Simulation summary

| formula | space group | case | method | remark | substitution energy E_sub [eV] |
|---|---|---|---|---|---|
| ordered Ge₀.₇₅Si₀.₂₅O₂ | C2, #5 | germanium-site aluminum (site 2 of 2), 1 in 6 | DFT (LDA) | doubtful: it includes the strain energy of another functional's geometry | -1.24 |
| HgCdMgS₃ | P3m1, #156 | mercury-site gallium, 1 in 4 | PET-MAD-S 1.6 (machine-learned potential) | - | -1.04 |
| Zn₂Cd₂SeTe₃ | R3m, #160 | selenium-site sulfur, 1 in 4 | MACE-MPA-0 (machine-learned potential) | - | 0.04 |
| body-centered cubic V | - | substitutional tantalum, 1 in 32 | DFT-PBEsol | doubtful: it includes the strain energy of another functional's geometry | 0.24 |